MgBeAs4 [F222] by HSE -> calculated least direct gap 1.79 eV, density 4.48 g/cm³, energy above competing phases 118 meV/atom
trigonal magnesium arsenide by HSE -> calculated least direct gap 1.73 eV; vs experiment: Mg3As2 (cubic, Ia-3): band gap 2.6 eV
Li2NbOF5 [Cm] by r²SCAN -> calculated least direct gap 4.83 eV
RbLu2F7 [Cccm, orthorhombic] by r²SCAN -> calculated least direct gap 6.64 eV
BiBO3 [R3m] by HSE -> calculated least direct gap 4.91 eV
KNa2As [Fm-3m] by HSE -> calculated least direct gap 1.25 eV
TlCl (thallium chloride) [Cmmm, orthorhombic] by r2SCAN+rVV10 -> calculated least direct gap 2.46 eV; vs experiment: TlCl (Pm-3m): smallest direct gap 3.42 eV
Ca5P3H [P63/mcm, hexagonal] by HSE -> calculated least direct gap 1.41 eV, density 2.53 g/cm³, energy above competing phases -36 meV/atom
Janus SnSeS by HSE -> calculated least direct gap 2.19 eV
KWO2N [P4mm, tetragonal] by r2SCAN+rVV10 -> calculated least direct gap 1.96 eV
GeOF2 [C2/c] by HSE -> calculated least direct gap 4.62 eV
HgICl [Pmmn, orthorhombic] by HSE -> calculated least direct gap 1.95 eV